First-principles data

crystal  system  functional  remark  intensity-weighted centroid of the harmonic frequencies [cm-1]
clean (100) face of silicon with p(2×2)-ordered buckled dimers  band of the C-H stretch of CH2 bonded to C and N (the higher in wavenumber of 2 such; 2 modes per cell) at the reacting site after the step Hf(NEtMe)4 → Hf(NEtMe)3* + NEtMe*, computational cell 1.2 nm² in area  rev-vdW-DF2  the product may have lower forms  2944
α-cristobalite SiO2(101) with 4.9 single silanols per nm²  band of the bend of CH bonded to two C and Ru (mixed with the C-C stretch of CH bonded to two C and Ru; umbrella of CH3 bonded to C; the highest in wavenumber of 5 such; 2 modes per cell) at the reacting site after the step O-H* + Ru(EtCp)(dmpd) → O-Ru(EtCp)* + Hdmpd (dmpd = 2,4-dimethylpentadienyl), 1.6 nm² cell  rev-vdW-DF2  such values missed their lab check in r2SCAN+rVV10; the product may have lower forms  1367